[r²SCAN+rVV10 shifted to the HSE06 gap] orthorhombic Cl2Cs2I2Pd (Cmmm): computed onset above band gap = 0.83 eV, onset of direct absorption at 10 per μm = 3.10 eV, direct absorption at 589 nm = 0.00 per μm, efficiency of an ideal solar cell 0.5 μm thick by direct absorption = 4.4 %
[r²SCAN+rVV10 shifted to the HSE06 gap] tetragonal manganese gallium selenide (P-42m): computed onset above band gap = 0.17 eV, onset of direct absorption at 10 per μm = 3.32 eV, direct absorption at 589 nm = 1.3 per μm, efficiency of an ideal solar cell 0.5 μm thick by direct absorption = 19.5 %
[r²SCAN+rVV10 shifted to the HSE06 gap] KTlZrTe3 (P21/m): computed onset above band gap = 0.26 eV, onset of direct absorption at 10 per μm = 1.29 eV, direct absorption at 589 nm = 25 per μm, efficiency of an ideal solar cell 0.5 μm thick by direct absorption = 17.8 %
[r²SCAN+rVV10 shifted to the HSE06 gap] tetragonal RbS4Sm (P4/nbm) (remark: 4f levels left out): computed onset above band gap = 1.16 eV, onset of direct absorption at 10 per μm = 3.70 eV, direct absorption at 589 nm = 0.00 per μm, efficiency of an ideal solar cell 0.5 μm thick by direct absorption = 2.7 %
[r²SCAN+rVV10 shifted to the HSE06 gap] orthorhombic S7Sr3U (Imm2): computed onset above band gap = 0.45 eV, onset of direct absorption at 10 per μm = 4.20 eV, direct absorption at 589 nm = 0.00 per μm, efficiency of an ideal solar cell 0.5 μm thick by direct absorption = 8.2 %
[r²SCAN shifted to the HSE06 gap] ZnGaAlSe4 (I-4): computed onset above band gap = 0.07 eV, onset of direct absorption at 10 per μm = 3.47 eV, direct absorption at 589 nm = 0.00 per μm, efficiency of an ideal solar cell 0.5 μm thick by direct absorption = 10.1 %
[r²SCAN+rVV10 shifted to the HSE06 gap] AgIn3Se5 (P1): computed onset above band gap = 0.08 eV, onset of direct absorption at 10 per μm = 2.65 eV, direct absorption at 589 nm = 5.9 per μm, efficiency of an ideal solar cell 0.5 μm thick by direct absorption = 30.4 %
[r²SCAN+rVV10 shifted to the HSE06 gap] monoclinic CdHgI4In2 (C2/m): computed onset above band gap = 0.75 eV, onset of direct absorption at 10 per μm = 2.56 eV, direct absorption at 589 nm = 4.0 per μm, efficiency of an ideal solar cell 0.5 μm thick by direct absorption = 13.5 %
[r²SCAN shifted to the HSE06 gap] hexagonal AlCLuO (P63mc): computed onset above band gap = 1.10 eV, onset of direct absorption at 10 per μm = 3.73 eV, direct absorption at 589 nm = 0.00 per μm, efficiency of an ideal solar cell 0.5 μm thick by direct absorption = 1.0 %
[r²SCAN+rVV10 shifted to the HSE06 gap] monoclinic molybdenum dibromide dioxide (Cc): computed onset above band gap = 0.17 eV, onset of direct absorption at 10 per μm = 2.37 eV, direct absorption at 589 nm = 0.00 per μm, efficiency of an ideal solar cell 0.5 μm thick by direct absorption = 15.8 %
[r²SCAN+rVV10 shifted to the HSE06 gap] Tl2PbGeS4 (P21/c): computed onset above band gap = 0.18 eV, onset of direct absorption at 10 per μm = 2.95 eV, direct absorption at 589 nm = 0.00 per μm, efficiency of an ideal solar cell 0.5 μm thick by direct absorption = 9.6 %
[r²SCAN shifted to the HSE06 gap] tetragonal Cs2Ga9K (I-4m2): computed onset above band gap = 0.21 eV, onset of direct absorption at 10 per μm = 0.97 eV, direct absorption at 589 nm = 60 per μm, efficiency of an ideal solar cell 0.5 μm thick by direct absorption = 15.3 %
[r²SCAN shifted to the HSE06 gap] SrSmCuSe2S (Cmcm) (remark: 4f levels left out): computed onset above band gap = 0.71 eV, onset of direct absorption at 10 per μm = 3.48 eV, direct absorption at 589 nm = 0.00 per μm, efficiency of an ideal solar cell 0.5 μm thick by direct absorption = 9.2 %
[r²SCAN+rVV10 shifted to the HSE06 gap] wurtz-stannite AgCd2GaSe4: computed onset above band gap = 0.10 eV, onset of direct absorption at 10 per μm = 3.06 eV, direct absorption at 589 nm = 5.1 per μm, efficiency of an ideal solar cell 0.5 μm thick by direct absorption = 28.4 %
[r²SCAN+rVV10 shifted to the HSE06 gap] monoclinic CsFSeTl2 (P21/m): computed onset above band gap = 0.03 eV, onset of direct absorption at 10 per μm = 2.35 eV, direct absorption at 589 nm = 3.8 per μm, efficiency of an ideal solar cell 0.5 μm thick by direct absorption = 30.7 %
[r²SCAN+rVV10 shifted to the HSE06 gap] monoclinic Cl2Cu2HgI2 (P2): computed onset above band gap = 0.04 eV, onset of direct absorption at 10 per μm = 2.19 eV, direct absorption at 589 nm = 8.1 per μm, efficiency of an ideal solar cell 0.5 μm thick by direct absorption = 30.3 %